First-principles data

crystal & symmetry & case & functional & remark & result & expt. \\
\hline
cotunnite-type calcium hydride & #62 & under biaxial strain of -2.4% in the (010) plane, other dimensions fixed & PBE+D3(BJ) & doubtful & directionally averaged hole effective mass (harmonic mean) 2.603 m₀ & - \\
ordered Sc₀.₅In₀.₂₅Al₀.₂₅N & #47 & biaxially strained by +1.5% in the (001) plane & DFT (PBE) & - & directionally averaged hole effective mass (harmonic mean) 0.301 m₀; total energy per atom referenced to zero strain 6.490 meV atom⁻¹; avg. in-plane stress (+ = tension) 6.247 GPa & - \\
AlGa₅P₆ & #8 & - & DFT (PBE) & - & directionally averaged hole effective mass (harmonic mean) 0.232 m₀ & - \\
Sr₂OF₂ & #65 & - & DFT (PBEsol) & doubtful & directionally averaged hole effective mass (harmonic mean) 3.095 m₀ & - \\
B3 zinc oxide & - & - & DFT (PBEsol) & - & directionally averaged hole effective mass (harmonic mean) 0.329 m₀ & ZnO (wurtzite, P63mc): hole mass = 0.59 m_e (single value) \\
ordered RbTa₀.₅Nb₀.₅O₃ & #225 & - & SCAN & doubtful & directionally averaged hole effective mass (harmonic mean) 1.444 m₀ & - \\
wurtzite GaN & P63mc & +3% biaxial strain in the (0001) plane & DFT (PBE) & - & directionally averaged hole effective mass (harmonic mean) 0.321 m₀; total energy per atom referenced to zero strain 24.27 meV atom⁻¹; avg. in-plane stress (+ = tension) 10.55 GPa & unstrained GaN (P63mc): hole mass = 0.6 m_e (density-of-states) \\
GeC₅ & #156 & - & DFT (PBEsol) & - & directionally averaged hole effective mass (harmonic mean) 0.467 m₀ & - \\
Ge₂Bi₂Se₅ & #8 & - & GLLB-SC & - & directionally averaged hole effective mass (harmonic mean) 0.484 m₀ & - \\
CsLaZr₂O₆ & #38 & uniaxial strain ∥ [010]: -3%, transverse dimensions constant & r2SCAN meta-GGA & - & directionally averaged hole effective mass (harmonic mean) 1.357 m₀; total energy per atom referenced to zero strain 11.54 meV atom⁻¹; axial stress under uniaxial loading (tensile positive) -8.634 GPa & - \\
In3Ga2P4As & R3m & - & DFT-LDA & - & directionally averaged hole effective mass (harmonic mean) 0.122 m₀ & - \\
MgGeO3 & R32 & +1.2% biaxial strain in the (0001) plane & DFT (PBEsol) & doubtful & directionally averaged hole effective mass (harmonic mean) 2.286 m₀ & - \\
α-lithium oxide & - & at 6 GPa & r2SCAN meta-GGA & doubtful & directionally averaged hole effective mass (harmonic mean) 1.412 m₀ & - \\
MgCd2PbO4 & Amm2 & - & PBEsol+D3 & doubtful & directionally averaged hole effective mass (harmonic mean) 4.267 m₀ & - \\
Al5P3As2 & I-4m2 & - & DFT (PBEsol) & - & directionally averaged hole effective mass (harmonic mean) 0.317 m₀ & - \\
delafossite copper tantalum nitride & #166 & - & DFT (PBE) & - & directionally averaged hole effective mass (harmonic mean) 0.338 m₀ & - \\